Computed values

Task: estimate the r²SCAN+rVV10 result for non-crystalline In0.76Sn0.17Hf0.07O1.62 (remark: a learned potential made the glass; this method failed its lab check; its conductivities tend to be low).
Answer: Allen-Feldman thermal conductivity (100 K) 0.435 W/(m K), Allen-Feldman thermal conductivity (150 K) 0.573 W/(m K), Allen-Feldman thermal conductivity (200 K) 0.669 W/(m K), Allen-Feldman thermal conductivity (250 K) 0.736 W/(m K), Allen-Feldman thermal conductivity (400 K) 0.839 W/(m K) and Allen-Feldman thermal conductivity (500 K) 0.869 W/(m K)

Q: What does r²SCAN+rVV10 give for non-crystalline Al0.6Sr0.4O1.3 (remark: a learned potential made the glass; this method failed its lab check; its conductivities tend to be low)?
A: The Allen-Feldman thermal conductivity (600 K) is 0.933 W/(m K).

Task: estimate the r²SCAN+rVV10 result for non-crystalline Si0.54Al0.24Y0.22OxNy (N/(N+O) = 0.05) (remark: a learned potential made the glass; this method failed its lab check; its conductivities tend to be low).
Answer: Allen-Feldman thermal conductivity (600 K) 0.994 W/(m K)

Task: estimate the r²SCAN+rVV10 result for non-crystalline Ge36Si27Te37 (remark: a learned potential made the glass; this method failed its lab check; its conductivities tend to be low).
Answer: Allen-Feldman thermal conductivity (600 K) 0.184 W/(m K)

Task: estimate the r²SCAN+rVV10 result for non-crystalline In0.7Mg0.3O1.35 (remark: a learned potential made the glass; this method failed its lab check; its conductivities tend to be low).
Answer: Allen-Feldman thermal conductivity (600 K) 0.939 W/(m K)

Q: What does r²SCAN+rVV10 give for non-crystalline Zr0.76La0.16Hf0.08O1.92 (remark: a learned potential made the glass; this method failed its lab check; its conductivities tend to be low)?
A: The Allen-Feldman thermal conductivity (600 K) is 1.08 W/(m K).

Task: estimate the r²SCAN+rVV10 result for non-crystalline In0.37Sn0.36Zn0.27O1.545 (remark: a learned potential made the glass; this method failed its lab check; its conductivities tend to be low).
Answer: Allen-Feldman thermal conductivity (100 K) 0.454 W/(m K), Allen-Feldman thermal conductivity (150 K) 0.599 W/(m K), Allen-Feldman thermal conductivity (200 K) 0.698 W/(m K), Allen-Feldman thermal conductivity (250 K) 0.767 W/(m K), Allen-Feldman thermal conductivity (400 K) 0.872 W/(m K) and Allen-Feldman thermal conductivity (500 K) 0.903 W/(m K)

Q: What does r²SCAN+rVV10 give for non-crystalline Al0.77Zr0.23O1.615 (remark: a learned potential made the glass; this method failed its lab check; its conductivities tend to be low)?
A: The Allen-Feldman thermal conductivity (600 K) is 1.56 W/(m K).

Q: What does r²SCAN+rVV10 give for amorphous Si50B30K20 oxide (remark: a learned potential made the glass; this method failed its lab check; its conductivities tend to be low)?
A: The Allen-Feldman thermal conductivity (100 K) is 0.341 W/(m K), the Allen-Feldman thermal conductivity (150 K) is 0.450 W/(m K), the Allen-Feldman thermal conductivity (200 K) is 0.528 W/(m K), the Allen-Feldman thermal conductivity (250 K) is 0.586 W/(m K), the Allen-Feldman thermal conductivity (400 K) is 0.695 W/(m K) and the Allen-Feldman thermal conductivity (500 K) is 0.738 W/(m K).

Task: estimate the r²SCAN+rVV10 result for amorphous Zn80Al15In5 oxide (remark: a learned potential made the glass; this method failed its lab check; its conductivities tend to be low).
Answer: Allen-Feldman thermal conductivity (100 K) 0.444 W/(m K), Allen-Feldman thermal conductivity (150 K) 0.566 W/(m K), Allen-Feldman thermal conductivity (200 K) 0.647 W/(m K), Allen-Feldman thermal conductivity (250 K) 0.702 W/(m K), Allen-Feldman thermal conductivity (400 K) 0.785 W/(m K) and Allen-Feldman thermal conductivity (500 K) 0.810 W/(m K)

Q: What does r²SCAN+rVV10 give for non-crystalline Hf0.9Al0.1OxNy (N/(N+O) = 0.45) (remark: a learned potential made the glass; this method failed its lab check; its conductivities tend to be low)?
A: The Allen-Feldman thermal conductivity (100 K) is 0.395 W/(m K), the Allen-Feldman thermal conductivity (150 K) is 0.534 W/(m K), the Allen-Feldman thermal conductivity (200 K) is 0.644 W/(m K), the Allen-Feldman thermal conductivity (250 K) is 0.727 W/(m K), the Allen-Feldman thermal conductivity (400 K) is 0.866 W/(m K) and the Allen-Feldman thermal conductivity (500 K) is 0.911 W/(m K).

Task: estimate the r²SCAN+rVV10 result for non-crystalline Si0.33C0.5N0.17 (density 2.460 g/cm³) (remark: a learned potential made the glass; this method failed its lab check; its conductivities tend to be low).
Answer: Allen-Feldman thermal conductivity (600 K) 1.39 W/(m K)

Q: What does r²SCAN+rVV10 give for non-crystalline As38Se37Te25 (remark: a learned potential made the glass; this method failed its lab check; its conductivities tend to be low)?
A: The Allen-Feldman thermal conductivity (600 K) is 0.141 W/(m K).

Task: estimate the r²SCAN+rVV10 result for non-crystalline Zn0.67Ga0.26In0.07O1.165 (remark: a learned potential made the glass; this method failed its lab check; its conductivities tend to be low).
Answer: Allen-Feldman thermal conductivity (600 K) 0.849 W/(m K)

Task: estimate the r²SCAN+rVV10 result for non-crystalline Al0.34Ti0.13Te0.53O1.83 (remark: a learned potential made the glass; this method failed its lab check; its conductivities tend to be low).
Answer: Allen-Feldman thermal conductivity (100 K) 0.330 W/(m K), Allen-Feldman thermal conductivity (150 K) 0.451 W/(m K), Allen-Feldman thermal conductivity (200 K) 0.538 W/(m K), Allen-Feldman thermal conductivity (250 K) 0.602 W/(m K), Allen-Feldman thermal conductivity (400 K) 0.709 W/(m K) and Allen-Feldman thermal conductivity (500 K) 0.744 W/(m K)

Q: What does r²SCAN+rVV10 give for non-crystalline Al0.52Si0.35Ta0.13O1.805 (remark: a learned potential made the glass; this method failed its lab check; its conductivities tend to be low)?
A: The Allen-Feldman thermal conductivity (600 K) is 1.08 W/(m K).

Task: estimate the r²SCAN+rVV10 result for non-crystalline H-N-Si (30 at.% N and 30 at.% Si, balance H, density 2.188 g/cm³) (remark: a learned potential made the glass; this method failed its lab check; its conductivities tend to be low).
Answer: Allen-Feldman thermal conductivity (100 K) 0.324 W/(m K), Allen-Feldman thermal conductivity (150 K) 0.469 W/(m K), Allen-Feldman thermal conductivity (200 K) 0.577 W/(m K), Allen-Feldman thermal conductivity (250 K) 0.663 W/(m K), Allen-Feldman thermal conductivity (400 K) 0.835 W/(m K) and Allen-Feldman thermal conductivity (500 K) 0.901 W/(m K)

Q: What does r²SCAN+rVV10 give for non-crystalline Hf0.63Si0.27Ta0.1O2.05 (remark: a learned potential made the glass; this method failed its lab check; its conductivities tend to be low)?
A: The Allen-Feldman thermal conductivity (100 K) is 0.330 W/(m K), the Allen-Feldman thermal conductivity (150 K) is 0.449 W/(m K), the Allen-Feldman thermal conductivity (200 K) is 0.538 W/(m K), the Allen-Feldman thermal conductivity (250 K) is 0.605 W/(m K), the Allen-Feldman thermal conductivity (400 K) is 0.720 W/(m K) and the Allen-Feldman thermal conductivity (500 K) is 0.759 W/(m K).

Q: What does r²SCAN+rVV10 give for non-crystalline Zn0.69In0.24W0.07O1.26 (remark: a learned potential made the glass; this method failed its lab check; its conductivities tend to be low)?
A: The Allen-Feldman thermal conductivity (100 K) is 0.439 W/(m K), the Allen-Feldman thermal conductivity (150 K) is 0.558 W/(m K), the Allen-Feldman thermal conductivity (200 K) is 0.637 W/(m K), the Allen-Feldman thermal conductivity (250 K) is 0.690 W/(m K), the Allen-Feldman thermal conductivity (400 K) is 0.770 W/(m K) and the Allen-Feldman thermal conductivity (500 K) is 0.793 W/(m K).

Task: estimate the r²SCAN+rVV10 result for non-crystalline Ge28Se36Si36 (remark: a learned potential made the glass; this method failed its lab check; its conductivities tend to be low).
Answer: Allen-Feldman thermal conductivity (100 K) 0.194 W/(m K), Allen-Feldman thermal conductivity (150 K) 0.216 W/(m K), Allen-Feldman thermal conductivity (200 K) 0.226 W/(m K), Allen-Feldman thermal conductivity (250 K) 0.232 W/(m K), Allen-Feldman thermal conductivity (400 K) 0.239 W/(m K) and Allen-Feldman thermal conductivity (500 K) 0.241 W/(m K)

Task: estimate the r²SCAN+rVV10 result for non-crystalline Al0.7Zr0.12Ba0.11Si0.07O1.54 (remark: a learned potential made the glass; this method failed its lab check; its conductivities tend to be low).
Answer: Allen-Feldman thermal conductivity (600 K) 1.17 W/(m K)

Task: estimate the r²SCAN+rVV10 result for non-crystalline Si0.68Al0.18P0.14O1.98 (remark: a learned potential made the glass; this method failed its lab check; its conductivities tend to be low).
Answer: Allen-Feldman thermal conductivity (600 K) 1.06 W/(m K)

Task: estimate the r²SCAN+rVV10 result for non-crystalline Ge12Se88 (remark: a learned potential made the glass; this method failed its lab check; its conductivities tend to be low).
Answer: Allen-Feldman thermal conductivity (100 K) 0.117 W/(m K), Allen-Feldman thermal conductivity (150 K) 0.123 W/(m K), Allen-Feldman thermal conductivity (200 K) 0.125 W/(m K), Allen-Feldman thermal conductivity (250 K) 0.126 W/(m K), Allen-Feldman thermal conductivity (400 K) 0.128 W/(m K) and Allen-Feldman thermal conductivity (500 K) 0.128 W/(m K)

Task: estimate the r²SCAN+rVV10 result for non-crystalline Si0.68H0.32 (density 1.842 g/cm³) (remark: a learned potential made the glass; the alloy has partly unmixed; this method failed its lab check; its conductivities tend to be low).
Answer: Allen-Feldman thermal conductivity (100 K) 0.295 W/(m K), Allen-Feldman thermal conductivity (150 K) 0.375 W/(m K), Allen-Feldman thermal conductivity (200 K) 0.423 W/(m K), Allen-Feldman thermal conductivity (250 K) 0.453 W/(m K), Allen-Feldman thermal conductivity (400 K) 0.495 W/(m K) and Allen-Feldman thermal conductivity (500 K) 0.506 W/(m K)